Computed values

PBEsol+D3(BJ) gives cubic CsPbCl3 a calculated band gap Eg of 1.74 eV.

SevenNet-0 (machine-learned potential) gives B20 CoGe [P213] (at 15 GPa) a lowest zone-centre optic mode frequency (negative when imaginary) of 120.8 cm^-1.